DFT results

Nb4CuSi (space group #124)
functional: DFT (PBEsol)
DOS near EF (about ±0.4 eV): 0.876 states/eV per atom